First-principles data

formula	symmetry	system	functional	result
Ti4HfSe10	P-3m1	ε_biax = +1.5% in the (0001) plane	PBE+D3(BJ)	density of states N(E) averaged over approximately EF ± 0.4 eV 0.294 states/eV per atom; total energy per atom referenced to zero strain 3.730 meV/atom; direction-averaged in-plane stress σip (positive for tension) 1.948 GPa
BiLaNaI	P4/mmm	-	DFT-LDA	mean atomic volume 33.3 Å3/atom